Computed values

1. (0001) surface of AlN, hydrogen-terminated away from the reaction site, reaction InCH3(g) + NH2* → NH(InH(CH3))* (insertion in a surface bond) at a surface Al atom, θ(H) = 3/4, H adsorbed on a neighbouring Al atom, in-plane cell area 1.00 nm²: transition-state theory on HSE06-D3(BJ)//r²SCAN+rVV10 (remark: not checked against measurements; a higher saddle may lie on the way; a lower path may exist; the path was followed in a higher electronic state; the surface rearranged as it relaxed) common logarithm of the barrier-crossing frequency per free site, in s⁻¹, from the gas at 1 Torr and 1100 °C 1.0, common logarithm of the barrier-crossing frequency per free site, in s⁻¹, from the gas at 1 Torr and 1350 °C 1.3, common logarithm of the barrier-crossing frequency per free site, in s⁻¹, from the gas at 1 Torr and 1600 °C 1.6, log10[k(1100 °C)/s⁻¹], starting from the adsorbed state 2.2, log10[k(1350 °C)/s⁻¹], starting from the adsorbed state 3.9, log10[k(1600 °C)/s⁻¹], starting from the adsorbed state 5.1
2. InP(110) at zero adsorbate coverage, etch step SOCl2(g) → 2 Cl (each on 1 In) + SO (on 1 In and 1 P) (SOCl2 breaking its S-Cl bond), in-plane supercell area: 1.47 nm2: transition-state theory on rev-vdW-DF2//r²SCAN+rVV10 (remark: not checked against measurements; a lower path may exist) log10 of the gas-surface reaction rate per open site in s⁻¹ at 1 Torr and 600 °C, gas phase as the initial state 4.2
3. H-covered Ge(111) with one adatom bound to each topmost Ge, etch step (*Ge)GeH2(OH) + HCl(g) → *GeH + GeH2Cl(OH)(g) (HCl breaking the last Ge-Ge back bond), lateral cell size: 1.25 nm²: transition-state theory on HSE06-D3(BJ)//r²SCAN+rVV10 (remark: r2SCAN+rVV10 missed its lab check on barriers) log10 of the elementary-step rate per free surface site in s⁻¹ from the gas at p = 1 Torr and T = 25 °C -18.4, log10 of the elementary-step rate per free surface site in s⁻¹ from the gas at p = 1 Torr and T = 250 °C -9.4, log10 of the elementary-step rate per free surface site in s⁻¹ from the gas at p = 1 Torr and T = 600 °C -4.5, log base 10 of the per-second reaction rate constant of the adsorbed species at 25 °C -15.6, log base 10 of the per-second reaction rate constant of the adsorbed species at 250 °C -3.7, log base 10 of the per-second reaction rate constant of the adsorbed species at 600 °C 2.6
4. α-cristobalite SiO2(101) with 4.9 single silanols per nm², reaction Ge-O-H* + InMe3 → Ge-O-InMe2* + CH4 (next cycle's ligand exchange; following O-H* + GeCl4 → O-GeCl3* + HCl and then O-GeCl3* + H2O → O-GeCl2(OH)* + HCl and then O-GeCl2(OH)* + H2O → O-GeCl(OH)2* + HCl and then O-GeCl(OH)2* + H2O → O-Ge(OH)3* + HCl; the grafted Ge is bonded to one O of the surface), 1.63 nm² cell: transition-state theory on r²SCAN+rVV10 (remark: this method missed its lab check on barriers) common logarithm of the reaction rate in s⁻¹ per open site under 1 Torr of reactant gas at 100 °C 4.3, common logarithm of the reaction rate in s⁻¹ per open site under 1 Torr of reactant gas at 200 °C 3.5, common logarithm of the reaction rate in s⁻¹ per open site under 1 Torr of reactant gas at 300 °C 2.9, common logarithm of the reaction rate in s⁻¹ per open site under 1 Torr of reactant gas at 400 °C 2.6, base-10 log of the elementary-step rate constant, in s⁻¹, from the adsorbed initial state at 100 °C 5.2, base-10 log of the elementary-step rate constant, in s⁻¹, from the adsorbed initial state at 200 °C 6.7
5. α-AlF3(01-12) with one extra AlF3 formula unit, ligand transfer F* + SnCl4 → Cl* + SnFCl3, which hands Cl to the added Al atom (originally bonded to 5 F), in-plane supercell area: 1.92 nm2: transition-state theory on RPBE//r²SCAN+rVV10 (remark: r2SCAN+rVV10 missed its lab check on barriers; a lower path may exist) log10 of the gas-surface reaction rate per open site in s⁻¹ at 1 Torr and 150 °C, gas phase as the initial state -12.7, log10 of the gas-surface reaction rate per open site in s⁻¹ at 1 Torr and 250 °C, gas phase as the initial state -10.1, log10 of the gas-surface reaction rate per open site in s⁻¹ at 1 Torr and 350 °C, gas phase as the initial state -8.3
6. ScF3(100) slab at its fivefold-coordinated site, ligand transfer F* + SOCl2 → Cl* + SOFCl, which hands Cl to a top Sc atom (originally bonded to 5 F), in-plane supercell area: 1.62 nm2: transition-state theory on ωB97M-V//r²SCAN+rVV10 (remark: r2SCAN+rVV10 missed its lab check on barriers; a lower path may exist; the products lie above the transition state) log10 of the gas-surface reaction rate per open site in s⁻¹ at 1 Torr and 250 °C, gas phase as the initial state 2.2, log10 of the gas-surface reaction rate per open site in s⁻¹ at 1 Torr and 350 °C, gas phase as the initial state 1.9, log10 of the kinetic constant in s⁻¹ for the adsorbed molecule passing over the barrier at 150 °C 0.1, log10 of the kinetic constant in s⁻¹ for the adsorbed molecule passing over the barrier at 250 °C 2.4, log10 of the kinetic constant in s⁻¹ for the adsorbed molecule passing over the barrier at 350 °C 4.0
7. clean (111) surface of bixbyite Y2O3, ligand transfer O* + SO2Cl2 → O-SO2Cl* + Cl*, which hands Cl to a top Y atom (originally bonded to 5 O), in-plane supercell area: 1.94 nm2: transition-state theory on rev-vdW-DF2//r²SCAN+rVV10 (remark: not checked against measurements; a barrierless path may exist; a higher saddle may lie on the way; the saddle covers only a later part of the step) log10 of the gas-surface reaction rate per open site in s⁻¹ at 1 Torr and 350 °C, gas phase as the initial state 4.6, log10 of the kinetic constant in s⁻¹ for the adsorbed molecule passing over the barrier at 150 °C 9.4, log10 of the kinetic constant in s⁻¹ for the adsorbed molecule passing over the barrier at 250 °C 10.1, log10 of the kinetic constant in s⁻¹ for the adsorbed molecule passing over the barrier at 350 °C 10.6
8. clean (111) surface of silicon in its 2×2 adatom reconstruction, reaction GeH3Cl(g) → GeH3* + Cl* (dissociative adsorption; GeH3 goes to the Si rest atom and Cl to the Si adatom) at an adatom and the nearest rest atom (bare Si and bare Si), 1.54 nm² simulation cell: transition-state theory on r²SCAN+rVV10 (remark: this method missed its lab check on barriers) common logarithm of the barrier-crossing frequency per free site, in s⁻¹, from the gas at 1 Torr and 400 °C 1.2, common logarithm of the barrier-crossing frequency per free site, in s⁻¹, from the gas at 1 Torr and 600 °C 1.5, common logarithm of the barrier-crossing frequency per free site, in s⁻¹, from the gas at 1 Torr and 800 °C 1.8, common logarithm of the barrier-crossing frequency per free site, in s⁻¹, from the gas at 1 Torr and 1000 °C 2.0, log10[k(400 °C)/s⁻¹], starting from the adsorbed state 9.3, log10[k(600 °C)/s⁻¹], starting from the adsorbed state 10.0
9. a-InGaZnO4 (6.9 OH/nm²), reaction O-ZnMe* + H2O → O-Zn(OH)* + CH4 (co-reactant's ligand exchange; following O-H* + ZnMe2 → O-ZnMe* + CH4; the grafted Zn is bonded to two O of the surface), computational cell spanning 1.16 nm^2: transition-state theory on rev-vdW-DF2//r²SCAN+rVV10 (remark: r2SCAN+rVV10 missed its lab check on barriers; a lower path may exist; one patch of a glass that a learned potential made; the barrier may be largely the molecule's release from another site) common logarithm of the reaction rate in s⁻¹ per open site under 1 Torr of reactant gas at 100 °C -5.9, common logarithm of the reaction rate in s⁻¹ per open site under 1 Torr of reactant gas at 200 °C -4.5, common logarithm of the reaction rate in s⁻¹ per open site under 1 Torr of reactant gas at 300 °C -3.5, common logarithm of the reaction rate in s⁻¹ per open site under 1 Torr of reactant gas at 400 °C -2.8, base-10 log of the elementary-step rate constant, in s⁻¹, from the adsorbed initial state at 100 °C -5.5, base-10 log of the elementary-step rate constant, in s⁻¹, from the adsorbed initial state at 200 °C -1.8
10. bare GaN(10-10) surface, reaction NH2N(CH3)2(g) → NH2* + N(CH3)2* (dissociative adsorption; NH2 goes to the N atom and N(CH3)2 to the Ga atom) at two top atoms that face each other across a trough (bare Ga and bare N), 1.32 nm² simulation cell: transition-state theory on ωB97M-V//r²SCAN+rVV10 (remark: r2SCAN+rVV10 missed its lab check on barriers) common logarithm of the barrier-crossing frequency per free site, in s⁻¹, from the gas at 1 Torr and 700 °C -3.0, common logarithm of the barrier-crossing frequency per free site, in s⁻¹, from the gas at 1 Torr and 900 °C -2.1, common logarithm of the barrier-crossing frequency per free site, in s⁻¹, from the gas at 1 Torr and 1100 °C -1.5, log10[k(700 °C)/s⁻¹], starting from the adsorbed state -1.1, log10[k(900 °C)/s⁻¹], starting from the adsorbed state 1.7, log10[k(1100 °C)/s⁻¹], starting from the adsorbed state 3.6
11. amorphous Si3N4 substrate covered with NH2 at 4.3 per nm² and NH at 4.3 per nm², etch step (*N)2(*NH)Si(NH2) + HF(g) → (*N)2SiF(NH2)···*NH2 (HF adding across the Si-N back bond (to *NH), with a neighbouring group of the surface as the proton's relay), at the Si (initially N 1.71/1.71/1.81/1.85 Å), 1.16 nm² cell area: transition-state theory on HSE06-D3(BJ)//r²SCAN+rVV10 (remark: r2SCAN+rVV10 missed its lab check on barriers; a higher saddle may lie on the way; its edge-sharing tetrahedra may be unusually reactive; one patch of a glass that a learned potential made; one site of one small amorphous model; the saddle covers only a later part of the step; the surface is metastable, as it has a lower form) log10 of the elementary-step rate per free surface site in s⁻¹ from the gas at p = 1 Torr and T = 250 °C -6.4, log10 of the elementary-step rate per free surface site in s⁻¹ from the gas at p = 1 Torr and T = 600 °C -2.9, log base 10 of the per-second reaction rate constant of the adsorbed species at 25 °C -15.3, log base 10 of the per-second reaction rate constant of the adsorbed species at 250 °C -3.0, log base 10 of the per-second reaction rate constant of the adsorbed species at 600 °C 3.7
12. uncovered GaSb (110) crystal face, etch step CH3F(g) → CH3 (on 1 Sb) + F (on 1 Ga) (CH3F breaking its C-F bond), lateral cell size: 1.58 nm²: transition-state theory on rev-vdW-DF2//r²SCAN+rVV10 (remark: not checked against measurements) log10 of the elementary-step rate per free surface site in s⁻¹ from the gas at p = 1 Torr and T = 25 °C -2.8, log10 of the elementary-step rate per free surface site in s⁻¹ from the gas at p = 1 Torr and T = 250 °C -0.8, log10 of the elementary-step rate per free surface site in s⁻¹ from the gas at p = 1 Torr and T = 600 °C 0.5, log base 10 of the per-second reaction rate constant of the adsorbed species at 25 °C 2.3, log base 10 of the per-second reaction rate constant of the adsorbed species at 250 °C 6.1, log base 10 of the per-second reaction rate constant of the adsorbed species at 600 °C 8.1